| formula | symmetry | case | theory | mean outward shift of the defect site's first shell of neighbours [Å] | largest shift of a host atom [Å] |
|---|---|---|---|---|---|
| rhombohedral Zr3Ge3N8 | R3, rhombohedral | neutral N monovacancy (VN) (next to 3 Ge), 28-atom cell | PBE | 0.067 | 0.122 |
| trigonal TiNbAlC | P-3m1, trigonal | neutral Al monovacancy (VAl), 32-atom cell | r2SCAN | -0.003 | 0.086 |
| orthorhombic Ba2BiSbO4Cl2 | Amm2, orthorhombic | neutral Cl monovacancy (VCl) (4-fold site), 30-atom cell | r2SCAN | -0.005 | 0.089 |
| monoclinic Pt3Ni5Si8 | Cm, monoclinic | neutral Si-on-Ni antisite (SiNi) (site 2 of 4), 32-atom cell | PBE | 0.070 | 0.273 |
| triclinic Au2BiSbTe4 | P1, triclinic | neutral Au monovacancy (VAu) (site 1 of 2), 32-atom cell | PBE | 0.169 | 0.209 |
| tetragonal MoSiC2 | P-4m2, tetragonal | neutral Si-on-C antisite (SiC), 32-atom cell | PBEsol | 0.445 | 0.467 |
| AuCu3-type LuPd3 | - | neutral Lu monovacancy (VLu), 32-atom cell | PBEsol | -0.052 | 0.052 |
| Ge2As2Te5 | P-3m1 | neutral Te-on-As antisite, 36-atom cell | rev-vdW-DF2 | 0.136 | 0.190 |
| rhombohedral CoCu5 | R-3m, rhombohedral | neutral Co monovacancy (VCo), 24-atom cell | PBEsol | -0.149 | 0.286 |
| monoclinic GeSi9 | Cm, monoclinic | neutral Ge-on-Si antisite (GeSi) (site 2 of 9), 30-atom cell | r2SCAN | 0.034 | 0.035 |
| orthorhombic Ta2AsP | Imm2, orthorhombic | neutral As-on-Ta antisite (AsTa) (next to 2 As and 4 P), 36-atom cell | PBE | 0.038 | 0.101 |
| tetragonal In3GaAl2Sb6 | P-4m2, tetragonal | neutral Sb monovacancy (VSb) (site 3 of 3), 24-atom cell | PBEsol | -0.262 | 1.048 |
| orthorhombic HfZr3O8 | Amm2, orthorhombic | neutral Zr monovacancy (VZr) (site 2 of 2), 24-atom cell | PBEsol | 0.056 | 0.303 |
| tetragonal HfAgGe | I4/mmm, tetragonal | neutral Ag-on-Ge antisite (AgGe), 30-atom cell | PBEsol | 0.052 | 0.083 |
| rhombohedral MgZnO2 | R3m, rhombohedral | neutral Mg-on-Zn antisite (MgZn), 28-atom cell | r2SCAN | -0.011 | 0.013 |
| In2GaAlO6 | P-6m2 | neutral In vacancy, 30-atom cell | PBEsol | 0.250 | 0.269 |
| cubic Y2Mn2O7 | Fd-3m, cubic | neutral O monovacancy (VO) (next to 4 Y), 44-atom cell | PBEsol | 0.015 | 0.083 |
| ZrPdSn | F-43m | neutral Sn vacancy, 24-atom cell | r2SCAN | 0.030 | 0.030 |
| rhombohedral MgZnSi2O6 | R3, rhombohedral | neutral O monovacancy (VO) (next to 1 Mg and 2 Si), 40-atom cell | PBEsol | -0.083 | 0.152 |
| trigonal TaMoS2Se2 | P3m1, trigonal | neutral S-on-Se antisite (SSe) (next to 3 Ta), 24-atom cell | PBE+D3(BJ) | -0.028 | 0.028 |
| orthorhombic SnGeSi2O8 | Cmmm, orthorhombic | neutral O monovacancy (VO) (next to 1 O, 2 Si and 1 Sn), 24-atom cell | PBE | -0.224 | 0.816 |
| rhombohedral Sr4HgCdGe2 | R-3m, rhombohedral | neutral Sr monovacancy (VSr) (next to 1 Cd, 4 Ge and 3 Hg), 32-atom cell | PBEsol | -0.574 | 3.199 |
| In2Al3As5 | Cm | neutral As vacancy (site 4 of 5), 30-atom cell | r2SCAN | -0.259 | 0.485 |
| Mo2SSe3 | P3m1 | neutral Se-on-Mo antisite (next to 3 S and 3 Se), 24-atom cell | PBE+D3(BJ) | 0.089 | 0.193 |
| orthorhombic TiGeSi | Fdd2, orthorhombic | neutral Ge monovacancy (VGe), 36-atom cell | PBEsol | -0.052 | 0.172 |
| NaBiS2 | R-3m | neutral Na-on-Bi antisite, 28-atom cell | PBEsol | 0.081 | 0.113 |
| rhombohedral TiTaC2 | R-3m, rhombohedral | neutral Ti monovacancy (VTi), 32-atom cell | PBEsol | 0.052 | 0.067 |
| NaCl-type thallium monoiodide | - | neutral Tl monovacancy (VTl), 32-atom cell | PBE | 0.054 | 0.080 |
| L12 TiZn3 | - | neutral Ti-on-Zn antisite (TiZn), 32-atom cell | PBEsol | 0.026 | 0.046 |
| rhombohedral PbCdSeTe | R3m, rhombohedral | neutral Pb monovacancy (VPb), under -0.5% of biaxial strain in the (0001) plane, 28-atom cell | PBE | 0.099 | 0.168 |
| hexagonal Ba3ZrRu2O9 | P6_3/mmc, hexagonal | neutral O monovacancy (VO) (next to 2 Ru), 30-atom cell | PBEsol | -0.081 | 0.168 |
| AlBN2 | P-4m2 | neutral N vacancy, under -1.2% of biaxial strain in the (001) plane, 64-atom cell | LDA | 0.018 | 0.259 |